First-principles data

1. *Rh(CH<sub>2</sub>CHCH<sub>2</sub>)<sub>3</sub> → *Rh(CH<sub>2</sub>CHCH<sub>2</sub>)<sub>2</sub>(CH<sub>2</sub>CHCH) + *H on NH*-precovered Rh(211), 7.9 NH* nm⁻², 1.78 nm² cell: harmonic transition-state theory on RPBE//rev-vdW-DF2 (remark: an adsorbed state may be short-lived; the layer rearranges into a higher form than its reference, and a lower one may exist; the barrier may be too low, as DFT didn't follow the whole path; may be too fast, as any rise to the separated fragments isn't counted; the reactant is unbound in this method, so this means little) 200 °C forward rate constant, log10(k/s⁻¹) 0.2, 300 °C forward rate constant, log10(k/s⁻¹) 2.4, 400 °C forward rate constant, log10(k/s⁻¹) 4.0
2. reaction Ir(C2H4)2(Cp)* → Ir(C2H4)2* + (Cp)* on Ir(211) precovered with 7.7 CO per nm², 1.82 nm² cell: harmonic transition-state theory on rev-vdW-DF2 (remark: this method missed its lab check on clean surfaces' barriers; the barrier may be too high, as the path starts above the reactants' lowest state; DFT didn't follow the whole path; may be too fast, as any rise to the separated fragments isn't counted) 200 °C forward rate constant, log10(k/s⁻¹) -11.9, 300 °C forward rate constant, log10(k/s⁻¹) -7.6, 400 °C forward rate constant, log10(k/s⁻¹) -4.6, log10(reaction probability per collision from the gas) at 300 °C, site blocking by the layer ignored -12.3